First-principles data

[PBEsol] half-Heusler ScPdSb (space group F-43m), (110) surface, 6.7 Å film: specific surface energy = 1.41 J/m²
[HSE06@PBE] SnPtSe₄ (space group P2₁/m, #11), ultrathin sheet, 2-layer slab: computed minimum direct band gap = 1.400 eV